Simulation summary

Within DD-r²SCANH with spin-orbit coupling, LiBa3Nb2O5(BO3)2F in Amm2 is found to have a calculated bandgap energy of 5.07 eV.
CuNbMoO6 in Cm was studied in DFT-r2SCAN, where its optical dielectric constant equals 8.71, its frequency of the lowest-lying optical mode equals -79 cm^-1, its highest phonon frequency at Γ with the non-analytical term correction equals 886 cm^-1, its highest principal index of refraction equals 3.24 and its maximum principal value of the molybdenum Born effective charge tensor equals 7.63 e.
Cs4KNiO4 in Pbca was studied in Boltzmann equation in r²SCAN+U (remark: without scattering by spins), where its lattice thermal conductivity anisotropy κ_max/κ_min at 300 K (r2SCAN+U, BTE) equals 1.66, its smallest principal value of the lattice thermal conductivity tensor at 300 K from the Boltzmann transport equation with r²SCAN+U equals 0.33 W/(m·K) and its average lattice thermal conductivity at 300 K (r2SCAN+U) equals 0.43 W/(m·K).
Within DFT-r2SCAN, Ti3Be4Si4 in Immm, No. 71 is found to have a calculated bandgap energy of 0.00 eV.